According to r2SCAN+SOC, a (010) slab of ordered Ta0.5Nb0.5W3 (Imm2) (4.5 Å thick) has a DOS within ~0.2 eV of EF of 1.001 states/eV per atom.

According to r²SCAN, a (100) slab of As1 Cu2 Sb1 Sr1 (P4/nmm) (8.8 Å thick) (remark: doubtful) has a DOS within ~0.2 eV of EF of 0.476 states/eV per atom.

At the HSE06 level, TaWMo (I4mm) shows a DOS within ~0.2 eV of EF of 0.329 states/eV per atom and a mean Fermi velocity ⟨vF⟩ of 8.623 10⁵ m/s.

At the SG4 level, a (100) slab of Al1 Au2 Ba1 Ga1 (I-4m2) (6.7 Å thick) shows a DOS within ~0.2 eV of EF of 0.502 states/eV per atom.

According to PBEsol, a (001)-oriented slab of Ag8 Y3 (around 11 Å thick, {210} surface in the parent cubic setting, substitutional Au on the outermost Ag sites) has a DOS within ~0.2 eV of EF of 0.607 states/eV per atom.

At the MS-PBEl level, a (001) slab of Ge1 Ir1 La1 (P213) (9.7 Å thick) shows a DOS within ~0.2 eV of EF of 0.608 states/eV per atom.

According to PBEsol, the (010) surface of TiMoTaC3 (C2/m) (4.6 Å film) has a DOS within ~0.2 eV of EF of 0.573 states/eV per atom.

According to BEEF-vdW, Rh1 Sn2 (I4/mcm) has a DOS within ~0.2 eV of EF of 0.406 states/eV per atom.

At the r²SCAN level, a (100) slab of La1 Mg5 Y2 (I4/mmm) (5.3 Å thick) shows a DOS within ~0.2 eV of EF of 1.050 states/eV per atom.

At the MS-B86bl level, Hf2CrN3 (I4/mmm) shows a DOS within ~0.2 eV of EF of 0.306 states/eV per atom, a degree of spin polarisation around EF of 12.20 % and a maximum spin magnetic moment on a single atom of 2.845 μB.

At the r2SCAN+SOC level, the (100) surface of Ti2Te3 (C2/m) (12.0 Å film) shows a DOS within ~0.2 eV of EF of 0.647 states/eV per atom.

At the HSE06 level, the (101) surface of Sc3CuAl2 (P4/mmm) (6.1 Å film) shows a DOS within ~0.2 eV of EF of 0.575 states/eV per atom.

According to PBEsol, the (110) surface of MgZr2Pt (P4mm) (9.4 Å film) has a DOS within ~0.2 eV of EF of 0.838 states/eV per atom.

At the MS-B86bl level, Ag1 Ge1 P3 Si1 (Cm) shows a DOS within ~0.2 eV of EF of 0.053 states/eV per atom.

According to PBEsol, the (11-20) surface of AgInSe2 (R-3m) (5.9 Å film) has a DOS within ~0.2 eV of EF of 0.459 states/eV per atom.

At the r²SCAN level, the (100) surface of Fe2Pd6Cu (Fmmm) (3.9 Å film) shows a DOS within ~0.2 eV of EF of 0.457 states/eV per atom, a degree of spin polarisation around EF of -26.28 % and a maximum spin magnetic moment on a single atom of 3.516 μB.